- GdGa3(BO3)4 [R32]: HSE06 theoretical smallest direct gap 6.96 eV
- K3YSc2Se6 [C2/m]: HSE06 theoretical smallest direct gap 3.09 eV, theoretical band gap with SOC 2.29 eV, theoretical SOC-corrected minimum direct gap 3.05 eV
- C22H26CdN8O6 [P-1]: HSE06 theoretical smallest direct gap 4.46 eV, theoretical band gap with SOC 4.45 eV
- Ba2AlSbTe5 [Cmc21]: r2SCAN+rVV10 theoretical smallest direct gap 1.62 eV, theoretical band gap with SOC 1.14 eV
- Tl2Ge2O7 [Fd-3m]: HSE06 theoretical smallest direct gap 1.41 eV, theoretical band gap with SOC 1.34 eV, theoretical SOC-corrected minimum direct gap 1.39 eV
- RbTl2InCl6 [R-3]: HSE06 theoretical smallest direct gap 4.94 eV, theoretical band gap with SOC 4.73 eV, theoretical SOC-corrected minimum direct gap 4.73 eV
- YH2Cl [R-3m]: HSE06 theoretical smallest direct gap 2.66 eV, theoretical band gap with SOC 2.46 eV
- Li2FeWO6 [P1]: r2SCAN+U theoretical smallest direct gap 0.55 eV, theoretical band gap with SOC 0.42 eV
- cubic KY3F10: HSE06 theoretical smallest direct gap 9.16 eV, theoretical band gap with SOC 9.15 eV
- RbGaH3 [Imm2]: HSE06 theoretical smallest direct gap 4.36 eV, theoretical band gap with SOC 4.04 eV
- K2Ag2PuS4 [C2/m]: HSE06 theoretical smallest direct gap 1.35 eV
- Ag2MnSnS4 [I-42m]: HSE06 theoretical smallest direct gap 1.53 eV, theoretical band gap with SOC 1.52 eV [experiment: Ag2MnSnS4 (monoclinic): band gap = 2.0 eV]
- Sr3SF3 [R-3]: HSE06 theoretical smallest direct gap 1.81 eV, theoretical band gap with SOC 1.54 eV
- Li2AgReCl8 [P2/m]: HSE06 theoretical smallest direct gap 0.87 eV
- Li3RhH4 [Cmcm]: HSE06 theoretical smallest direct gap 1.15 eV, theoretical band gap with SOC 1.00 eV
- Pb2Pa2S7 [Imm2]: HSE06 theoretical smallest direct gap 1.56 eV, theoretical band gap with SOC 1.16 eV, theoretical SOC-corrected minimum direct gap 1.40 eV
- La3AlS6 [Cmc21]: HSE06 theoretical smallest direct gap 3.06 eV, theoretical band gap with SOC 3.05 eV
- CPO2NF2 [I-4]: r2SCAN+rVV10 theoretical smallest direct gap 6.62 eV
- HoSeF [Pnma]: HSE06 (remark: 4f levels left out) theoretical smallest direct gap 2.88 eV
- Na2Mg2FeH8 [Pbam]: HSE06 theoretical smallest direct gap 4.03 eV, theoretical band gap with SOC 4.02 eV
- C12H18MoS6 [P-1]: r2SCAN+rVV10 theoretical smallest direct gap 1.22 eV
- CrH16C8O2Br2 [P-1]: r2SCAN+rVV10 theoretical smallest direct gap 1.39 eV
- CsPBr3 [P-1]: HSE06 theoretical smallest direct gap 2.61 eV, theoretical band gap with SOC 2.58 eV
- Tl2CuAsCl6 [Fm-3m]: HSE06 theoretical smallest direct gap 2.74 eV, theoretical band gap with SOC 1.50 eV, theoretical SOC-corrected minimum direct gap 2.72 eV
- MoP2O7 [P21/c]: r2SCAN+U theoretical smallest direct gap 1.64 eV
- Na2Y(CO3)2(OH) [C2/c]: HSE06 theoretical smallest direct gap 6.79 eV, theoretical band gap with SOC 6.73 eV
- BaP [P-62m]: HSE06 theoretical smallest direct gap 1.31 eV, theoretical band gap with SOC 1.25 eV
- In3AlAs4 [P-43m]: HSE06 theoretical smallest direct gap 1.04 eV, theoretical band gap with SOC 0.92 eV, theoretical SOC-corrected minimum direct gap 0.92 eV
- SiC2N6H12F6 [C2/m]: HSE06 theoretical smallest direct gap 6.73 eV, theoretical band gap with SOC 6.73 eV
- K2ReOBr5 [I4mm]: HSE06 theoretical smallest direct gap 2.20 eV, theoretical band gap with SOC 2.11 eV, theoretical SOC-corrected minimum direct gap 2.23 eV
- YBiOSe2 [P4/nmm]: HSE06 theoretical smallest direct gap 1.04 eV, theoretical band gap with SOC 0.39 eV, theoretical SOC-corrected minimum direct gap 0.40 eV
- In2TeSe2 [I41md]: HSE06 theoretical smallest direct gap 2.20 eV, theoretical band gap with SOC 2.02 eV, theoretical SOC-corrected minimum direct gap 2.02 eV